We ran CCSD(T)//ωB97X-D3(BJ) on the gas-phase dissociative ionization e⁻ + MoCpF2 → MoF2 + Cp⁺ + 2 e⁻ (remark: not checked against measurements; a ground state's spin is unsure) and found that its reaction threshold energy from thermochemistry at 0 K is 12.06 eV.